Simulation summary

As2Ge3P4Si3, Se substitutional on As (Se_As) (next to 2 Ge and 1 Si) in a sheet, substituted fraction x = 1/6 by PBE (remark: doubtful) -> work function Φ 3.89 eV